{"formula": "1L MoS2, oxygen-for-sulfur substitution, 5.7 atoms/nm²", "case": "removal of one surface atom as MoO3(g), 1.40 nm² cell", "xc": "HSE06//r2SCAN+rVV10", "remark": "not checked against measurements; an upper bound", "ΔE_removal at the most favorable site found, with any ligands drawn from the surface [eV]": 11.54}
{"formula": "Si", "case": "Fe–Zn complex (Fe(i)–Zn(Si)), charge 0, spin 2, about Cs symmetry, nucleus: Si with 4 Si at 2.34 to 2.36 Å, 4.81 Å from the atom with the most spin, mean of 2 alike", "xc": "DD-PBE0 on HSE06 geometries", "remark": "the isotropic part lacks core polarization", "²⁹Si Fermi contact term [MHz]": -6.28, "²⁹Si anisotropic hyperfine parameter b (with A∥ = a + 2b) [MHz]": -1.55}
{"formula": "α-cristobalite SiO2(101) with 4.9 single silanols per nm²", "case": "band of the symmetric C-H stretch of CH3 bonded to Ga (2 modes per cell) at the reacting site after the step O-H* + GaMe3 → O-GaMe2* + CH4, 1.6 nm² cell", "xc": "DFT-PBEsol", "remark": "not checked against measurements; the product may have lower forms; rough, from few k-points", "absolute IR intensity A per cell (E ∥ surface, both directions summed) [km/mol]": 5.0}
{"formula": "Al(Me-amd)I adsorbed on Al-terminated θ-CuAl2(001)", "case": "Me-amd: N,N'-dimethylacetamidinate", "xc": "rev-vdW-DF2", "remark": "this method missed its lab check", "formation energy relative to Al(s), CH4(g), NH3(g), HI(g) and H2(g) [eV]": 0.70}
{"formula": "Al", "sg": "Fm-3m", "case": "suspended (111)-oriented film, 1.15 nm in thickness,, 5 atomic layers, with 7.3 H atoms/nm² adsorbed in an ordered layer on the top face", "xc": "RPBE on rescaled r2SCAN geometries", "remark": "not checked against measurements", "adsorption energy per H atom relative to ½ H2 (negative = bound, no ZPE) [eV]": 0.36}
{"formula": "the gas-phase reaction Co(acac)(C2H4)2 + H2 → CoH(C2H4)2 + Hacac", "case": "acac: acetylacetonato", "xc": "transition-state theory on r2SCAN-D4//PBE0-D3(BJ)", "remark": "not checked against measurements; the saddle lies below the separated products; a ground state's spin is unsure; oxidative addition wasn't searched", "log10(k′/s⁻¹), with k′ the pseudo-first-order rate constant at 100 Pa co-reactant and 200 °C": -7.2, "log10(k′/s⁻¹), with k′ the pseudo-first-order rate constant at 100 Pa co-reactant and 300 °C": -5.2, "log10(k′/s⁻¹), with k′ the pseudo-first-order rate constant at 100 Pa co-reactant and 400 °C": -3.8}
{"formula": "clean TiN(100)", "case": "reaction H2 → H* + H* (on the surface's metal atoms), 1.16 nm² cell", "xc": "RPBE//r2SCAN+rVV10", "remark": "not checked against measurements", "reaction energy from the separated reactants to the adsorbed products [eV]": 0.80}
{"formula": "Pt-substitutional Ir in freestanding ML 1T-PtS2", "xc": "dielectric-dependent range-separated hybrid r2SCAN", "most stable charge state for EF at midgap [e]": -1, "stable charge state, max. [e]": 1, "lowest stable charge state [e]": -1}
{"formula": "low-density amorphous InGaZnO4 (5.53 g/cm³)", "case": "O atom (bonded to 1 In and 2 Ga; 3.69 Å from the defect) at an O vacancy (charge +2; the missing O was bonded to 2 In and 1 Zn; nearest metals In at 2.2 Å, In at 2.4 Å, Zn at 2.6 Å, Zn at 3.7 Å and Zn at 3.7 Å)", "xc": "LAK on r2SCAN geometries", "remark": "such values missed their lab check; a learned potential made the glass", "C_Q(¹⁷O) [MHz]": 5.43}
{"formula": "the gas-phase dissociation Al(CF3)3⁻ → Al(CF3)2⁻ + CF3", "xc": "ωB97M-V//ωB97X-D3(BJ)", "remark": "not checked against measurements", "energy of dissociation at 0 K [eV]": 2.84}
{"formula": "β-phase Si3N4(0001) with 6.0 OH and 6.0 NH per square nanometre and SiCl4 adsorbed on it", "case": "coverage 0.67 per nm², intact", "xc": "r2SCAN+rVV10", "remark": "the surface is metastable, as it has a lower form", "shortest adsorbate-surface Cl(ads)···H(surf) contact (non-bonded) [angstrom]": 2.87, "largest change in Si-Cl bond length on adsorption [angstrom]": 0.003}
{"formula": "clean W(110)", "case": "reaction [C5H4N]* + HfI4 → I* + [C5H4N]HfI3* at a full inhibitor layer of pyridine (bound by pyridine → C5H4N* + ½ H2; 4.7 per nm²), 1.48 nm² cell, gas at 10 Pa", "xc": "transition-state theory on rev-vdW-DF2//r2SCAN+rVV10", "remark": "not checked against measurements; from a constrained structure, not a true saddle; the product can fall back, so it assumes a further step that takes 1 s; with estimated vibrations", "log₁₀ of the net reaction rate per surface site (s⁻¹) at 150 °C, side reactions ignored": -29.9, "log₁₀ of the net reaction rate per surface site (s⁻¹) at 250 °C, side reactions ignored": -27.0, "log₁₀ of the net reaction rate per surface site (s⁻¹) at 350 °C, side reactions ignored": -24.9}
{"formula": "pair of neutral Te and Ta atoms in vacuum", "case": "lowest electronic state found, spin-unrestricted", "xc": "scalar-relativistic r2SCAN", "total spin squared ⟨S²⟩ at an interatomic distance of 0.4 Å": 1.76, "total spin squared ⟨S²⟩ at an interatomic distance of 0.45 Å": 1.75, "total spin squared ⟨S²⟩ at an interatomic distance of 0.5 Å": 3.76, "total spin squared ⟨S²⟩ at an interatomic distance of 0.6 Å": 0.75, "total spin squared ⟨S²⟩ at an interatomic distance of 0.7 Å": 0.75, "total spin squared ⟨S²⟩ at an interatomic distance of 0.8 Å": 0.75}
{"formula": "Pca2_1 ZrO2:Ca with 3.12% Ca on the cation sublattice and 1.56% compensating plus 1.56% uncompensated V_O on the O sublattice", "case": "stress-free, one quasi-random Zr31CaO62 cell, lowest unconstrained path found for polarization reversal in 32 formula units", "xc": "HSE06 on r2SCAN+rVV10 geometries", "computed electronic band gap (at the transition state) [eV]": 2.3}
{"formula": "the gas-phase reaction Ga(OMe)3 + H2O → Ga(OH)(OMe)2 + MeOH", "xc": "PBE0-D3(BJ)", "remark": "not checked against measurements; the saddle lies below the separated products; the reactants first form a complex; the barrier from the reactants' complex may be much higher", "single-step enthalpy barrier at 298 K from separated reactants [kJ/mol]": -41.3, "entropy of activation at 298 K and 1 bar (elementary step, from separated reactants) [J/(mol K)]": -154}
{"formula": "clean (010)-oriented NiSi surface (Pnma convention, b shorter than a and c)", "case": "surface Ni atom (bonded to 5 Si, and to Zr of the adsorbate; 1.3 Å below the adsorbate-free surface's top heavy atom) beside intact adsorbed ZrCl4, coverage 0.89 per nm²", "xc": "RPBE ΔSCF on r2SCAN+rVV10 geometries", "remark": "its lab check passed, but had no case like this; the thin slab distorts; the surface is metastable, as it has a lower form; a bond of the surface opens", "binding energy offset of the nickel 2p3/2 photoemission peak from the substrate's own peak [eV]": -0.46}